Calculated properties

compound	space group	theory	remark	net magnetic moment μ [μB per atom]
MnGaV2O8	P-1	r²SCAN+U	-	0.00
YNiO3	Pbcm, orthorhombic	r2SCAN meta-GGA	the magnetic order is undecided	0.00
Ca3SnS4	Pm-3m, cubic	r2SCAN meta-GGA	-	0.00
Ti6O	P-31c, trigonal	r2SCAN meta-GGA	-	0.00